DFT results

* Mn₂Fe₃Si (P4/nmm): r2SCAN highest magnetic moment on any atom 3.21 μ_B, saturation magnetization 1.09 T, Fermi-level spin polarization magnitude 0.00 %
* Sc3MgO (P63/mmc): r2SCAN (remark: the magnetic order is undecided) highest magnetic moment on any atom 0.11 μ_B, saturation magnetization 0.01 T, Fermi-level spin polarization magnitude 18 %
* Ba₂CuO₃ (Immm): r2SCAN+U highest magnetic moment on any atom 0.50 μ_B, saturation magnetization 0.00 T
* Y₃MgOs₂Ir₂ (P4/mmm): r2SCAN (remark: the magnetic order is undecided) highest magnetic moment on any atom 0.74 μ_B, saturation magnetization 0.00 T, Fermi-level spin polarization magnitude 0.00 %, E(lowest non-FM order) − E(FM) -3 meV per magnetic atom
* Ti4Mn3Fe5 (P-6m2): r2SCAN highest magnetic moment on any atom 2.64 μ_B, saturation magnetization 0.76 T, Fermi-level spin polarization magnitude 0.00 %
* Sc₅Co₂Bi (P4/mmm): r2SCAN+rVV10 highest magnetic moment on any atom 1.36 μ_B, saturation magnetization 0.22 T, Fermi-level spin polarization magnitude 42 %, E(lowest non-FM order) − E(FM) 29 meV per magnetic atom
* TiTa4VW4 (R-3m): r2SCAN (remark: the magnetic order is undecided) highest magnetic moment on any atom 0.53 μ_B, saturation magnetization 0.00 T, Fermi-level spin polarization magnitude 0.00 %, E(lowest non-FM order) − E(FM) -1 meV per magnetic atom
* NiAs-type VTe: r2SCAN+rVV10 highest magnetic moment on any atom 2.51 μ_B, saturation magnetization 0.00 T, E(lowest non-FM order) − E(FM) -164 meV per magnetic atom
* Zn₂Cr₇SbSe₂S₆ (P3̄1m): r2SCAN highest magnetic moment on any atom 3.51 μ_B, saturation magnetization 1.00 T, Fermi-level spin polarization magnitude 100 %, E(lowest non-FM order) − E(FM) 54 meV per magnetic atom
* Sc₃Bi (Pm3̄m): r2SCAN+rVV10 highest magnetic moment on any atom 0.82 μ_B, saturation magnetization 0.42 T, Fermi-level spin polarization magnitude 42 %, E(lowest non-FM order) − E(FM) 51 meV per magnetic atom
* full-Heusler Rh₂HfIn: r2SCAN (remark: the magnetic order is undecided) highest magnetic moment on any atom 0.22 μ_B, saturation magnetization 0.08 T, Fermi-level spin polarization magnitude 5 %, E(lowest non-FM order) − E(FM) 3 meV per magnetic atom
* V₂ReCo (P4₂/mmc): r2SCAN highest magnetic moment on any atom 1.43 μ_B, saturation magnetization 0.44 T, Fermi-level spin polarization magnitude 26 %, E(lowest non-FM order) − E(FM) 68 meV per magnetic atom
* Zr3Te (Amm2): r2SCAN (remark: the magnetic order is undecided) highest magnetic moment on any atom 0.31 μ_B, saturation magnetization 0.00 T, Fermi-level spin polarization magnitude 0.00 %, E(lowest non-FM order) − E(FM) -3 meV per magnetic atom
* η-phase Ti₄Fe₂O: r2SCAN highest magnetic moment on any atom 2.00 μ_B, saturation magnetization 0.18 T, Fermi-level spin polarization magnitude 6 %, E(lowest non-FM order) − E(FM) 30.3 meV per magnetic atom
* V₃CrB₂ (Amm2): r2SCAN highest magnetic moment on any atom 1.02 μ_B, saturation magnetization 0.05 T, Fermi-level spin polarization magnitude 28 %